First-principles data

When Hg4 Pd1 Zr3 (I4/mmm) is calculated with DFT-r2SCAN, the formation energy per atom is -0.17 eV per atom.
We ran SOGGA on LaHfGe3 (P63/mmc) and found that its average DOS within approximately ±0.2 eV of the Fermi level is 0.238 states/eV per atom.
We ran DFT-PBEsol on substitutional Cd on the Zn site (CdZn) in LiNbO3-type zinc metastannate (1 in 8) and found that its calculated largest energy gap near the Fermi level is 1.115 eV and its calculated gap between the highest occupied and lowest unoccupied levels is 1.115 eV. Experiment gives undoped ZnSnO3 (R3c) a band gap of 3.4 eV.
When Ag4 Al1 Au3 Cu1 (Cm) is calculated with DFT-HSE06, the average DOS within approximately ±0.4 eV of the Fermi level is 0.240 states/eV per atom and the Ag4Au4Al–Cu4Ag4Al mixing energy (Cm endmembers as reference) is -21.27 meV atom⁻¹.
We ran DFT-r2SCAN on substitutional Re on the Hg site (ReHg) in stannite Cu2HgSiTe4 (I-42m) (1 in 5) and found that its unit-cell edge length a is 6.093 Å, its lattice constant c is 11.95 Å, its average distance from the dopant site to its 4 nearest neighbors is 2.584 Å and its change in average atomic volume is -0.961 %.
We ran MACE-MPA-0 (machine-learned potential) on Ag2 Ge1 Hg1 O2 Te2 (C2) and found that its mean atomic volume is 22.8 Å^3/atom.
When Cl substituting for S (site 1 of 3) in Sc2Sb2S3Se3 (R3m) (1 in 12) is calculated with HSE06+D3(BJ), the calculated largest energy gap near the Fermi level is 1.315 eV and the calculated gap between the highest occupied and lowest unoccupied levels is 0.000 eV.
We ran rev-vdW-DF2 on Pb substituting for Si in 1T-SiTe2 (P-3m1) (1 in 9) and found that its substitution energy E_sub is 0.27 eV.
When a neutral Mo vacancy defect (VMo) in Al4 Mo1 Nb1 Pt2 (Pmm2) (32-atom cell, from the pure elements) is calculated with DFT-PBEsol, the formation energy E_f is -0.25 eV.
We ran vdW-DF-cx on substitutional Au on the Cu site (AuCu) in Ba2 Cu1 Hg1 O4 (P4/mmm) (1 in 4) (remark: doubtful: it includes the strain energy of another functional's geometry) and found that its substitution energy E_sub is 1.90 eV.
We ran DFT-PBEsol on ordered Ga0.4Al0.6P0.8As0.2(010) surface (Imm2) (5.8 Å film) and found that its calculated E_g (direct) is 0.521 eV.
We ran DFT-r2SCAN on a neutral Te-on-Na antisite (TeNa) in Na1 O2 Rb5 Te1 (P4/mmm) (36-atom cell) and found that its average outward displacement of the defect's nearest neighbors is -0.009 Å and its largest displacement magnitude among host-lattice atoms is 0.124 Å.
When Fe3N2 (Pnma) is calculated with AM05 (remark: doubtful: it includes the strain energy of another functional's geometry), the formation energy per atom is -0.06 eV per atom.
We ran DFT-HSE06 on substitutional Se on the Te site (SeTe) (site 1 of 3) in magnesium telluride (MgTe) (R3m) (1 in 21) and found that its unit-cell edge length a is 4.558 Å, its lattice constant c is 33.39 Å, its average distance from the dopant site to its 4 nearest neighbors is 2.622 Å and its change in average atomic volume is -1.166 %.
When In1 N1 O1 Zn1 (Pca21) is calculated with N12-SX, the calculated electronic band gap is 1.51 eV.
When substitutional P on the Si site (PSi) in Mg1 Na4 Se6 Si2 (C2) (1 in 4) is calculated with DFT-r2SCAN, the unit-cell edge length a is 7.573 Å, the unit-cell edge length b is 12.00 Å, the lattice constant c is 7.065 Å, the average distance from the dopant site to its 4 nearest neighbors is 2.364 Å and the change in average atomic volume is 0.093 %.
We ran GFN1-xTB (tight binding) on ordered Si0.5Ge8.5C (Cm) (close pair) (remark: doubtful: it includes the strain energy of another functional's geometry) and found that its energy change ΔE on forming the pair from isolated defects is 0.978 eV.
We ran DFT-r2SCAN on Hf5 Si3 (P63/mcm) and found that its unit-cell edge length a is 7.866 Å and its lattice constant c is 5.475 Å. In experiments on it, a = 7.89, c = 5.558 Å (Mn5Si3 type).
When a sheet of Hf2TiSe2Te4 (C2/m) (1 layer) is calculated with DFT (LDA) (remark: doubtful: it includes the strain energy of another functional's geometry), the formation energy per atom is -0.85 eV per atom.
We ran DFT-r2SCAN on Hf3Ta4NbC8 (Cm) and found that its unit-cell edge length a is 5.539 Å, its unit-cell edge length b is 3.198 Å and its lattice constant c is 21.01 Å.
When the (10-10) face of ruthenium monoboride (RuB) (P63/mmc) (7.4 Å film) is calculated with DFT-PBEsol, the γ_surf is 2.47 J/m².
We ran DFT-HSE06 on Au5 Ta1(110) surface (P4/mmm) (6.2 Å film) and found that its average DOS within approximately ±0.2 eV of the Fermi level is 0.438 states/eV per atom.
We ran DFT-PBEsol on Rh3NiGa2 (P-3m1) and found that its formation energy per atom is -0.49 eV per atom.
We ran r2SCANh on a neutral Sr vacancy defect (VSr) in Ag1 Cr1 Se3 Sr1 (P21/m) (24-atom cell) (remark: doubtful: the moment doesn't fit the electron count, so bands are partly filled on this k-mesh) and found that its calculated largest energy gap near the Fermi level is 0.627 eV, its calculated gap between the highest occupied and lowest unoccupied levels is 0.000 eV, its total magnetic moment per cell is 10.5 μ_B and its largest single-site spin moment (m_max) is 3.320 μ_B.